PBE0-D3(BJ)/SMD//B3LYP-D4 with 12 explicit outer waters predicts that the loss of H⁺ from C3H7NO2S to give C3H6NO2S⁻ in water (ligand, in any protonation state: L-cysteinate) (remark: the method's mean absolute error on like measurements is 1.6 log units) has a pKa at 25 °C of 7.9.
optB88-vdW//rev-vdW-DF2 gives the loss of one H atom from adsorbed CH2CH to the Mo(111) surface, leaving C2H2* and H* (remark: the same calculation in rev-vdW-DF2 missed its lab check) an activation barrier from the adsorbed reactant of 0.41 eV.
HSE06 ΔSCF on r2SCAN geometries gives a C-for-O substitution in HfZrO4 (No. 7) (polar orthorhombic phase, Hf and Zr in alternate (001) planes, charge +2, on the O site with 2 Hf at 2.12 to 2.24 Å and 2 Zr at 2.15 to 2.26 Å, atom: Hf with 6 O at 2.03 to 2.27 Å and 1 C at 2.18 Å, 2.2 Å from the defect) (remark: such values missed their lab check, which had only other elements; the frozen core may make Hf's shifts 10 to 20% too large) a core-level Hf 4f binding-energy shift (relative to the perfect crystal) of -0.53 eV.
r2SCAN+rVV10//rev-vdW-DF2 predicts that the surface reaction AlH(CH3)2(a) → AlH(CH3)(a) + CH3(a) on Al-terminated θ-CuAl2(001) prefunctionalized with 2.2 acac groups/nm² (1.83 nm² cell, acac: acetylacetonate) (remark: the same calculation in rev-vdW-DF2 missed its lab check on clean surfaces' barriers; the layer has a lower arrangement that the search missed; the surface itself rearranges; counts from the reactant's rearranged layer) has an energy of the transition state relative to the gas-phase reactant of -1.60 eV.
DFT-r2SCAN predicts that bulk SiGe (F-43m) in which Sb substitutes for 6.25% of the Si (N_Sb = 1.5×10²¹ cm⁻³) (neutral dopants arranged periodically in an ordered alloy, cell fixed to the undoped r2SCAN cell) (remark: not checked against measurements) has a change from spin-orbit coupling in the Fermi level's depth in the band (undoped host with as many electrons in rigid bands) of 0.000 eV.
PBEsol on r2SCAN+rVV10 geometries gives the 180° domain boundary on (11-20) in wurtzite Al0.833Gd0.167N (armchair-type inversion domain boundary, one disorder realization with 240 sites) (remark: not checked against measurements; the path didn't fully converge) a mean barrier for the wall to move one step, held flat of 221 mJ/m².
RPBE gives a P-for-Mo substitution in tetragonal MoSi2 (remark: not checked against measurements) a relaxation volume of 7.0 Å³, a slope of the formation energy with tensile biaxial strain in the (001) plane of -138 meV/%, a slope of the formation energy with tensile strain under uniaxial stress along [100] (minimum over orientations) of -83 meV/% and a slope of the formation energy with tensile strain under uniaxial stress along [100] (maximum over orientations) of -21 meV/%.
ωB97M-V/SMD//B3LYP-D4 gives the second transition state for hydrolysis of the Ge–Si bond in the SiGe cluster model Ge(SiH3)F2-SiH3 in water (3 further explicit waters, in pure water, direct path with no adduct; at this point: 2 H transfers) an intrinsic atomic orbital charge on the central Ge of 1.42 e and an intrinsic atomic orbital charge on the leaving Si of -0.22 e.
r2SCAN with a full core hole gives an O atom (of a hydroxyl; neighbours Ga at 1.86 Å (which has 4 O), Ga at 1.96 Å (5 O); H at 0.994 Å; 0.99 Å from the defect) at interstitial H (charge +1; as a hydroxyl; nearest metals Ga at 2.4 Å, Ga at 2.5 Å, Ga at 2.6 Å, Ga at 2.7 Å and Ga at 3.2 Å) in amorphous form of Ga2O3 (remark: such values missed their lab check; a learned potential made the glass) a shift of the onset of the O K-edge absorption (relative to the same atom without the defect) of 1.42 eV and a shift of the centroid of the O K-edge absorption (relative to the same atom without the defect) of 0.96 eV.
r2SCAN+rVV10 gives polar o-HfO2 with 6.25% of the cations replaced by Ce ((001) film, 0% epitaxial strain, one Hf30Ce2O64 SQS supercell) a mean Bader charge of Ce of 2.41 e, a mean Bader charge of Hf of 2.73 e and a mean Bader charge of O of -1.36 e.
rev-vdW-DF2//r2SCAN+rVV10 gives B2H6 adsorbed on buckled-dimer p(2×2) phase of the clean (100) face of silicon (A = 1.18 nm² per cell) (remark: this method missed its lab check on desorption) a molecular adsorption energy (negative if bound) of -0.39 eV.
transition-state theory on r2SCAN+rVV10 gives the reaction O-H* + SiMe3(NMe2) → O-SiMe3* + HNMe2 (SiMe3(NMe2) = (dimethylamino)trimethylsilane) on OH-terminated a-MoO3 (4.1 OH/nm²) as a model for molybdenum native oxide (cell footprint 1.46 nm², gas pressure set to 10 Pa) (remark: this method missed its lab check on sticking probabilities; a lower, reacted state exists; an electron probably moves on adsorption; from a constrained structure, not a true saddle; one patch of a glass that a learned potential made; the adsorbed molecule is an ion; with estimated vibrations) a log10 of the net rate per site in s⁻¹, ignoring competing reactions (150 °C) of 2.9, a log10 of the net rate per site in s⁻¹, ignoring competing reactions (250 °C) of 1.8, a log10 of the net rate per site in s⁻¹, ignoring competing reactions (350 °C) of 1.1 and a log10 of the net rate per site in s⁻¹, ignoring competing reactions (450 °C) of 0.6.
r2SCAN+rVV10//rev-vdW-DF2 predicts that atomic C adsorbed on Si/Ti-terminated C54-TiSi2(131) (axes a < b < c) (remark: the same calculation in rev-vdW-DF2 missed its lab check; the surface itself rearranges) has a formation energy (against CH4(g) and H2(g)) of 1.87 eV.
transition-state theory on rev-vdW-DF2//r2SCAN+rVV10 gives the reaction [C4H10O2Si]H* + MoCl5 → [C4H10O2Si]MoCl4* + HCl at a full inhibitor layer of butyltrihydroxysilane (bound by Si(nBu)(OH)3 + H* → SiC4H11O2* + H2O; 2.8 per nm²), less one molecule per cell, on non-crystalline SiO2 with 4.1 surface OH groups per square nanometer (cell footprint 1.45 nm², gas pressure set to 10 Pa) (remark: not checked against measurements; an unconfirmed saddle; one patch of a glass that a learned potential made; the slab has a lower form; with estimated vibrations) a Arrhenius activation energy of the reaction from the adsorbed state (400 °C) of 1.09 eV, a log10 of the rate constant of the reaction from the adsorbed state in s⁻¹ (400 °C) of 6.4 and a log10 of the reaction probability per collision (400 °C) of -3.4.
PBE0-D3(BJ)//ωB97X-D3(BJ) gives the gas-phase dissociative electron attachment e⁻ + TiCpBr2 → TiCpBr⁻ + Br (remark: not checked against measurements; a ground state's spin is unsure) a thermochemical threshold energy at 0 K of 3.05 eV.
rev-vdW-DF2 predicts that ring-opening of surface-bound cyclo[C(CC)CCHCHCH] into CCHCHCHCCC* on the aluminum/cobalt-terminated (110) facet of CoAl has a C-C distance in the transition state (breaking bond) of 2.18 Å, a magnitude of the transition state's imaginary frequency (rigid slab) of 294 cm-1, a net Bader charge on the adsorbate in the transition state of -1.98 e and a zero-point correction to the forward barrier of -0.07 eV.
harmonic transition-state theory on rev-vdW-DF2 predicts that the reaction SiI3OC(CH3)(CHC(CH3)(O))* → SiI2OC(CH3)(CHC(CH3)(O))* + I* on Ru/Si-terminated CsCl-type RuSi(110) (remark: this method missed its lab check on barriers; it probably has a faster way to split) has a log10 of the backward rate constant in s⁻¹ (300 °C, per site at unit coverages) of -5.5 and a log10 of the reaction probability per collision from the gas (300 °C) of 0.0.
HSE06 (relaxed in HSE06) gives Cl_i defect in amorphous In-Ga-Zn oxide, cation ratio In:Ga:Zn = 2:2:1 (at a site where it relaxes in charge state -1 to a chloride ion with one Cl–Ga bond of 2.30 Å and two Cl–In bonds of 2.64 and 2.80 Å, Fermi level at the CBM, relative to ½Cl2) (remark: a learned potential made the glass; not checked against measurements; one site in one model) a formation energy (charge -1) of -0.88 eV.
ωB97X-D3(BJ) predicts that gaseous SnMe3(OMe)⁺ (doublet, cation of: methoxotrimethyltin) has a Hirshfeld charge on the Sn atom of 0.68 e, a Hirshfeld charge on each methyl ligand of 0.00 e, a Hirshfeld charge on the methoxo ligand of 0.32 e, a Hirshfeld spin population on the Sn atom of 0.01, a Hirshfeld spin population on each methyl ligand of 0.02 and a Hirshfeld spin population on the methoxo ligand of 0.96.
DFT-HSE06 predicts that B on Al's site in In3AlAs4 (P-43m) (an ordered alloy, with the pure elements as reservoirs) (remark: not checked against measurements) has a formation energy with Fermi level in mid gap of 2.42 eV, a most stable charge with Fermi level in mid gap of 0.00 e and a formation energy with Fermi level at valence band top (charge 0) of 2.42 eV.
LAK + Boltzmann transport gives bcc W(110) with a thin Al2O3 capping layer made by melt-quenching (layer coverage 48 nm⁻², mean over 2 configurations, surface supercell area 114 Å²) (remark: the same calculation in r2SCAN missed its lab check; a learned potential made the layer) a diffuseness 1 - p of electron scattering (share of drift momentum lost, 0 if specular) of 0.492, an added resistivity times thickness per surface of a thick film (averaged over current directions) of 8.03 μΩ cm nm, an added resistivity times thickness per surface of a thick film (current along [001]) of 10.07 μΩ cm nm and an added resistivity times thickness per surface of a thick film (current along [1-10]) of 5.99 μΩ cm nm.
DFT-r2SCAN predicts that an In atom (bonded to 5 O; 2.63 Å from the defect) at interstitial H (charge +1; as a hydroxyl; nearest metals In at 2.6 Å, In at 2.6 Å, In at 2.6 Å, In at 3.1 Å and In at 3.5 Å) in amorphous form of In2O3 (remark: such values missed their lab check, which had only other elements; a learned potential made the glass) has a quadrupole coupling C_Q of ¹¹⁵In of 205 MHz and a field-gradient asymmetry η of 0.62.
r2SCAN+rVV10//rev-vdW-DF2 gives AlI on Al/Sc-terminated Al3Sc(111) (remark: the same calculation in rev-vdW-DF2 missed its lab check) an adsorption energy (negative if bound) of -2.63 eV and a formation energy (against Al(s), HI(g) and H2(g)) of -1.78 eV.
transition-state theory on HSE06-D3(BJ)//r2SCAN+rVV10 predicts that 3-hexyne adsorbed on amorphous Al2O3 with 7.2 OH per nm² (1.11 nm² cell, gas at 10 Pa) (remark: not checked against measurements; includes a surface proton's move; one patch of a glass that a learned potential made; the slab has a lower form) has a log10 of the equilibrium fractional coverage by the intact molecule, ignoring reactions (250 °C) of -5.2.